Simulation summary

Formula & Symmetry & Case & Theory & Remark & Result \\
\hline
monoclinic HfO2 & - & Al_Hf-Ta_Hf associate & HSE06 & shallow levels aren't counted & minimum stable defect charge q -2 e \\
ordered Ga0.5Al0.5P & R3m & Vac_Ga & HSE06 & further charges may be stable & (2−/3−) thermodynamic transition level above the valence band edge 1.48 eV; (2−/3−) thermodynamic transition level below the conduction band edge 0.78 eV \\